Q: What does RPA@r2SCAN give for L12 AgCu3?
A: The ΔEf is 0.07 eV/atom.

Q: What does OFR2 give for hexagonal MoVB4 in No. 191?
A: The ΔEf is -0.50 eV/atom.

Task: estimate the PBEsol result for Ca4Au4As3P in Fmm2.
Answer: ΔEf -0.86 eV/atom

Q: What does vdW-DF-cx give for rhombohedral InAl4N2As3 in No. 160 (remark: doubtful: it includes the strain energy of another functional's geometry)?
A: The ΔEf is -0.30 eV/atom.

Q: What does r2SCAN give for hexagonal ScInS2 in No. 194?
A: The ΔEf is -1.52 eV/atom.

Q: What does PBEsol give for B2NP in P-4m2?
A: The ΔEf is -0.38 eV/atom.

Task: estimate the LDA result for monoclinic ordered SnTeS0.25Se0.75 in No. 8.
Answer: ΔEf -0.23 eV/atom

Task: estimate the PBEsol result for SrGaAlS4 in P4/nbm.
Answer: ΔEf -1.34 eV/atom